MoCl$_5$* → MoCl$_4$* + Cl* on Mo(110) precovered with 8.0 Cl/nm² (A = 1.12 nm²) was studied in harmonic transition-state theory on rev-vdW-DF2 (remark: this method missed its lab check on clean surfaces' barriers; the barrier may be too high, as the path starts above the reactants' lowest state; the layer rearranges into a higher form than its reference, and a lower one may exist; the barrier may be too low, as DFT didn't follow the whole path; any barrier to entering the layer is left out), where its log10 of the reaction probability per collision from the gas (300 °C, if the layer doesn't block it) equals -0.4. the reaction Rh(acac)3* → Rh(CH3C(O)CHC(CH2)O)(acac)2* + H* on Rh(111) precovered with 7.6 H per nm² (1.57 nm² cell, acac: acetylacetonate) was studied in harmonic transition-state theory on optB88-vdW//rev-vdW-DF2 (remark: the same calculation in rev-vdW-DF2 missed its lab check on clean surfaces' barriers; any barrier to entering the layer is left out; may be too fast, as any rise to the separated fragments isn't counted), where its log10 of the reaction probability per collision from the gas (300 °C, if the layer doesn't block it) equals 0.0. the reaction AlH2(Cp)* → AlH2* + (Cp)* on Al/Ir-terminated IrAl(110) was studied in harmonic transition-state theory on r2SCAN+rVV10//rev-vdW-DF2 (remark: the same calculation in rev-vdW-DF2 missed its lab check on barriers; the barrier may be far too high, as the path may not begin at the reactant's lowest pose), where its log10 of the reaction probability per collision from the gas (300 °C) equals 0.0. the reaction Ru(C6H6)(chd)* → Ru(chd)* + C6H6* on Ru(0001) precovered with 1.3 chd per nm² (1.59 nm² cell, chd: 1,3-cyclohexadiene) was studied in harmonic transition-state theory on RPBE//rev-vdW-DF2 (remark: the search may have missed a lower arrangement of the layer; the path may rise further; any barrier to entering the layer is left out; only an estimate, as no saddle converged; may be too fast, as any rise to the separated fragments isn't counted), where its log10 of the reaction probability per collision from the gas (300 °C, if the layer doesn't block it) equals -23.6. the reaction RuO4* → RuO3* + O* on Al-terminated RuAl(100) precovered with 2.8 CH3CH(CH2)CH3 per nm² (A = 1.07 nm²) was studied in harmonic transition-state theory on RPBE//rev-vdW-DF2 (remark: the barrier may be too high, as the path starts above the reactants' lowest state; no saddle, and the path may rise further; may be too fast, as any rise to the separated fragments isn't counted), where its log10 of the reaction probability per collision from the gas (300 °C, if the layer doesn't block it) equals 0.0. Within harmonic transition-state theory on r2SCAN+rVV10//rev-vdW-DF2, the reaction Ir(MeCp)(chd)* → Ir(cyclo[CH2CHCHCHCHCH])(MeCp)* + H* on Ir(111) precovered with 5.0 O per nm² (1.61 nm² cell, chd: 1,3-cyclohexadiene) (remark: the same calculation in rev-vdW-DF2 missed its lab check on clean surfaces' barriers; any barrier to entering the layer is left out; may be too fast, as any rise to the separated fragments isn't counted) is found to have a log10 of the reaction probability per collision from the gas (300 °C, if the layer doesn't block it) of 0.0. Within harmonic transition-state theory on RPBE//rev-vdW-DF2, the reaction Cu(acac)2* → Cu(CH3C(O)CHC(CH2)O)(acac)* + H* on Al-terminated θ-CuAl2(001) precovered with 15.9 Al per nm² (1.83 nm² cell, acac: acetylacetonate) (remark: may be too fast, as any rise to the separated fragments isn't counted) is found to have a log10 of the reaction probability per collision from the gas (300 °C) of 0.0. the dissociation of SiH$_3$Cl* into SiH$_2$Cl* and H* on Si-terminated hexagonal MoSi$_2$(10-11) was studied in harmonic transition-state theory on RPBE//rev-vdW-DF2 (remark: the saddle is mainly another motion than the bond's breaking; further bonds break past the saddle), where its log10 of the reaction probability per collision from the gas (300 °C) equals -7.5. TiBr$_4$(a) → TiBr$_3$(a) + Br(a) on the Al-terminated (110) face of Al$_3$Ti was studied in harmonic transition-state theory on RPBE//rev-vdW-DF2 (remark: no saddle was found on the path), where its log10 of the reaction probability per collision from the gas (300 °C) equals 0.0. the reaction Co(acac)3* → Co(CH3C(O)CHC(CH2)O)(acac)2* + H* on Al/Co-terminated CoAl(110) (acac: acetylacetonate) was studied in harmonic transition-state theory on RPBE//rev-vdW-DF2, where its log10 of the reaction probability per collision from the gas (300 °C) equals -24.1.